At the r2SCAN level, SrIrNiZn (R3m) shows a DOS near EF (about ±0.2 eV) of 0.507 states/eV per atom and a mean Fermi velocity ⟨vF⟩ of 4.136 10⁵ m/s.
At the HISS level, the (1 1 0) face of CLa6N2 (P-1, No. 2) (6.2 Å thin film) shows a DOS near EF (about ±0.2 eV) of 0.800 states/eV per atom.
According to LDA, the (1 1 0) face of Ir2MgTa (P4/mmm, No. 123) (6.3 Å thin film) has a work function φ of 4.6 eV.
At the PBEsol level, an Y_{Cu}^{×} center in CuNi4P3Y2 (P-4m2, No. 115) (40-atom cell, chemical potentials of the pure elements) shows an energy of formation of 1.2 eV.
According to r2SCAN+SOC, a Bi_{Sn} center (site 3 of 3) in La2MgPt3Sn4 (C222, No. 21) (on 1 of 12 sublattice sites) has a DOS near EF (about ±0.4 eV) of 0.356 states/eV per atom.
At the WC level, the (1 0 0) face of Pt3Rh (I4/mmm, No. 139) (3.9 Å thin film) (remark: doubtful: it includes the strain energy of another functional's geometry) shows a surface energy γ of 2.5 J/m2.
According to r2SCAN50, a Ba_{Cd}^{×} center in Ba2CdH6 (I4/mmm, No. 139) (supercell size: 36 atoms) has a calculated widest gap in the density of states around EF of 4.463 eV and a calculated energy gap between occupied and unoccupied states of 4.463 eV.
At the r2SCAN level, the (11-20) face of Cs2S3TeY2 (P3m1, No. 156) (10.3 Å thin film) shows a surface energy γ of 0.5 J/m2.
According to HSE06, the (0 0 1) face of Au6BiSn2 (C2/c, No. 15) (3.5 Å thin film) has a DOS near EF (about ±0.2 eV) of 0.404 states/eV per atom.
At the HSE06+D3 level, Sb4As2TeS3 (Cm) shows an As–neighbour distance averaged over the 3 closest atoms of 2.609 Å.
According to r2SCAN+SOC, the (11-20) face of GeLa3S2 (P-3m1, No. 164) (6.4 Å thin film) (remark: doubtful: it includes the strain energy of another functional's geometry) has a surface energy γ of 1.1 J/m2.
At the PBEsol level, the (0 1 0) face of MgS2SeZn2 (Imm2, No. 44) (11.8 Å thin film) shows a surface energy γ of 0.5 J/m2.
According to HSE06+D3(BJ), a free-standing 2D crystal of PSe2Ti2 (R-3m, No. 166) (layer number N = 1) has a DOS near EF (about ±0.2 eV) of 0.319 states/eV per atom.
At the PBEsol level, the (11-20) surface of AlB2 (P6/mmm) (7.5 Å film) shows a work function φ of 4.9 eV.
At the PET-MAD-S 1.6 (machine-learned potential) level, Ba2CaSe4Sr (P2/m, No. 10) shows a mean atomic volume of 32 A^3/atom.
According to HSE06, the (1 0 1) face of AlSc5Zn4 (P4/mmm, No. 123) (13.0 Å thin film) has a calculated band gap of 0.0 eV.